{"formula": "wurtz-kesterite SnZnLi₂Se₄(010) surface", "case": "LiZnSe₂-terminated, with LiSnSe₂ beneath, from the bulk band edges", "xc": "DFT-r2SCAN", "CBM depth below vacuum [eV]": 4.13}
{"formula": "Ruddlesden–Popper TiNdNaO₄", "sg": "P4/nmm", "case": "Zr_Nd, at the defect's most favorable μ limit", "xc": "r2SCAN with HSE06 band edges", "remark": "further charges may be stable; The perfect crystal gains by a distortion that a defect or a carrier set off in another calculation, so it is probably unstable at 0 K, and these numbers are for the undistorted form", "defect formation energy at the valence band maximum (q = +1) [eV]": -2.98}
{"formula": "double perovskite NbInBa₂O₆", "case": "Ti_Nb", "xc": "r2SCAN with HSE06 band edges", "remark": "further charges may be stable", "emission FWHM at 300 K for electron capture in charge state 0 [eV]": 0.59}
{"formula": "alpha-Zn₂BaAs₂(100) surface", "case": "terminated by a half layer of Ba, with As, Zn, Zn, As, As, Zn, Zn, As, 2 Ba and As beneath", "xc": "DFT-r2SCAN", "Δz of surface Ba (positive away from the slab center) [Å]": -0.43}